an O vacancy near the interface of amorphous SiO2 on monolayer MoS2 (6.5 Å into the amorphous SiO2 from interface 2, at a site bonded to 2 Si) was studied in HISS (remark: one site in one model; shallow levels aren't counted), where its energetically favored charge state across the whole bandgap of monolayer (ML) MoS<sub>2</sub> equals 0.00 e.